First-principles data

[DFT-r2SCAN] La3Zn3Si2 (Cmcm, No. 63): electric field gradient Vzz at Si = 1.64 ×10²¹ V/m², EFG asymmetry (Si) = 0.88